formula; symmetry; system; method; result; experimental value
NaInTe2; No. 140; -; r2SCAN+rVV10; "volumetric mass density 5.29 g/cm³; decomposition energy ΔEd (compound minus competing phases) -20 meV atom⁻¹; cohesive energy (E_coh) 2.93 eV/atom"; -
ordered Cd0.8Zn0.2S; No. 82; -; r2SCAN; "volumetric mass density 4.66 g/cm³; decomposition energy ΔEd (compound minus competing phases) 7 meV atom⁻¹; cohesive energy (E_coh) 2.89 eV/atom"; -
double perovskite Ba2CaIrO6; -; -; r2SCAN; "volumetric mass density 6.83 g/cm³; decomposition energy ΔEd (compound minus competing phases) -96 meV atom⁻¹; cohesive energy (E_coh) 5.43 eV/atom"; -
DyNi4Si; No. 65; -; r2SCAN; "volumetric mass density 8.91 g/cm³; decomposition energy ΔEd (compound minus competing phases) -58 meV atom⁻¹; density of states at the Fermi energy 0.58 per eV per atom"; -
Dy3AlS6; No. 36; -; r2SCAN; "volumetric mass density 5.17 g/cm³; decomposition energy ΔEd (compound minus competing phases) -10 meV atom⁻¹"; -
Y6Te2S; No. 14; -; r2SCAN; "volumetric mass density 5.35 g/cm³; decomposition energy ΔEd (compound minus competing phases) 42 meV atom⁻¹; cohesive energy (E_coh) 4.75 eV/atom; density of states at the Fermi energy 0.48 per eV per atom"; -
α-NaFeO2; R-3m; -; r2SCAN+U; "volumetric mass density 4.33 g/cm³; decomposition energy ΔEd (compound minus competing phases) -52 meV atom⁻¹"; NaFeO2 (phase not stated): density 4.05 g/cm³
La3PbC; No. 221; -; r2SCAN; "volumetric mass density 7.34 g/cm³; decomposition energy ΔEd (compound minus competing phases) -31 meV atom⁻¹; cohesive energy (E_coh) 5.03 eV/atom; density of states at the Fermi energy 0.49 per eV per atom"; -
Tm3Os; No. 62; -; r2SCAN; "volumetric mass density 11.58 g/cm³; density of states at the Fermi energy 0.61 per eV per atom"; -
Na2NbF7; P-1; no spin; r2SCAN; "volumetric mass density 3.49 g/cm³; cohesive energy (E_coh) 4.77 eV/atom"; -
Pd2SnBi; No. 59; -; r2SCAN+rVV10; "volumetric mass density 10.67 g/cm³; decomposition energy ΔEd (compound minus competing phases) 18 meV atom⁻¹; cohesive energy (E_coh) 4.13 eV/atom; density of states at the Fermi energy 0.47 per eV per atom"; -
Ga2Sn3Bi2; No. 58; -; r2SCAN+rVV10; "volumetric mass density 8.15 g/cm³; decomposition energy ΔEd (compound minus competing phases) 172 meV atom⁻¹; cohesive energy (E_coh) 2.91 eV/atom; density of states at the Fermi energy 0.40 per eV per atom"; -
Ti2SiAsTe2; No. 115; -; r2SCAN+rVV10; "volumetric mass density 5.98 g/cm³; decomposition energy ΔEd (compound minus competing phases) 55 meV atom⁻¹; cohesive energy (E_coh) 4.51 eV/atom; density of states at the Fermi energy 0.33 per eV per atom"; -
RbHI2; No. 140; -; r2SCAN; "volumetric mass density 3.70 g/cm³; decomposition energy ΔEd (compound minus competing phases) 9 meV atom⁻¹; cohesive energy (E_coh) 2.28 eV/atom"; -
Ca3Ni8Pt; No. 166; -; r2SCAN; "volumetric mass density 7.42 g/cm³; decomposition energy ΔEd (compound minus competing phases) -6 meV atom⁻¹; cohesive energy (E_coh) 4.35 eV/atom; density of states at the Fermi energy 0.64 per eV per atom"; -
Zr5Ge2Sb2; No. 64; -; r2SCAN+rVV10; "volumetric mass density 7.36 g/cm³; decomposition energy ΔEd (compound minus competing phases) 10 meV atom⁻¹; cohesive energy (E_coh) 5.77 eV/atom; density of states at the Fermi energy 0.38 per eV per atom"; -
ScHf5N5; No. 12; -; r2SCAN; "volumetric mass density 12.14 g/cm³; decomposition energy ΔEd (compound minus competing phases) 31 meV atom⁻¹; cohesive energy (E_coh) 7.30 eV/atom; density of states at the Fermi energy 0.34 per eV per atom"; -
ferrous titanate; No. 2; -; r2SCAN+U; "volumetric mass density 4.74 g/cm³; decomposition energy ΔEd (compound minus competing phases) -15 meV atom⁻¹"; FeTiO3 (ilmenite, R-3): density 4.5 g/cm³
Sc3Mg2Pd3; No. 123; -; r2SCAN; "volumetric mass density 5.58 g/cm³; decomposition energy ΔEd (compound minus competing phases) 48 meV atom⁻¹; cohesive energy (E_coh) 4.12 eV/atom; density of states at the Fermi energy 0.60 per eV per atom"; -
HfZr4C5; I4/m; -; r2SCAN; "volumetric mass density 7.73 g/cm³; decomposition energy ΔEd (compound minus competing phases) 2 meV atom⁻¹; cohesive energy (E_coh) 7.74 eV/atom; density of states at the Fermi energy 0.13 per eV per atom"; -
Ag4CuBr5; No. 160; -; r2SCAN; "volumetric mass density 5.22 g/cm³; decomposition energy ΔEd (compound minus competing phases) 47 meV atom⁻¹; cohesive energy (E_coh) 2.60 eV/atom"; -
CaPd4Si3; No. 11; -; r2SCAN; "volumetric mass density 6.89 g/cm³; decomposition energy ΔEd (compound minus competing phases) 65 meV atom⁻¹; cohesive energy (E_coh) 4.76 eV/atom; density of states at the Fermi energy 0.36 per eV per atom"; -
Rb2TeF7; No. 15; -; r2SCAN; "volumetric mass density 4.18 g/cm³; decomposition energy ΔEd (compound minus competing phases) 43 meV atom⁻¹; cohesive energy (E_coh) 3.50 eV/atom"; -
NdIn3(BO3)4; No. 155; -; r2SCAN; "volumetric mass density 5.25 g/cm³; decomposition energy ΔEd (compound minus competing phases) 21 meV atom⁻¹"; -